Simulation summary

At the r²SCANh level, RaCd30S31 (R-3) shows a net spin moment of 0.00 μB/atom.

According to DD-RSH-CAM with spin-orbit coupling, selenious anhydride (SeO$_2$) (Pmc2$_1$, #26) has a calculated DD-RSH-CAM minimum direct gap minus fundamental gap of 0.28 eV.

At the r²SCAN+rVV10 level, K$_2$PbSnCl$_6$ (P2$_1$/c, #14) shows a shear modulus of 8 GPa and a Young modulus of 21 GPa.

At the r²SCAN+U+rVV10 level, TlFe(CO$_3$)(SeO$_3$) (R3, #146) shows a largest site-resolved magnetic moment of 3.99 μ_B, a volume magnetization μ$_{0M}$ of 0.00 T and an energy of the lowest non-ferromagnetic order relative to the ferromagnetic state of -11 meV per magnetic atom.